First-principles data

compound; symmetry; functional; result; experimental value
Ba₃CrSn₂O₉; C2/m; r2SCAN+U; "rms displacement along one axis at 0 K (Ba) 0.034 Å; rms displacement along one axis at 0 K (Cr) 0.036 Å; rms displacement along one axis at 0 K (Sn) 0.028 Å; rms displacement along one axis at 0 K (O) 0.058 Å"; -
Ag3PO4; Pmn21; HSE; "electronic permittivity 3.58; refractive index 1.89; birefringence 0.032; reflectance below the gap 0.095; electronic polarisability 12.4 Å³ per formula unit"; Ag3PO4 (cubic H2_1, P-43n): refractive index = 1.975 (at 589 nm)